{"compound": "Ge2STe", "space_group": "Pmc21", "system": "Al substituting for Ge (next to 1 S), 1 in 16", "method": "HSE06 hybrid DFT", "computed gap between filled and empty levels [eV]": 0.000}
{"compound": "PbCdHg2Se4", "space_group": "I-42m", "method": "MACE-MPA-0 (machine-learned potential)", "volume [Å³ per atom]": 33}
{"compound": "Rb2PdBr4Cl2", "space_group": "I4/mmm", "system": "neutral Cl monovacancy, cell size N_atoms = 36", "method": "r2SCAN+D3(BJ)", "net spin moment of the cell [μB]": 1, "largest spin moment on one atom [μB]": 0.493}
{"compound": "MgLa2(100)", "space_group": "Cmcm", "system": "thickness t = 7.6 Å", "method": "r2SCAN meta-GGA", "density of states within about 0.2 eV of the Fermi level [states/eV per atom]": 1.114}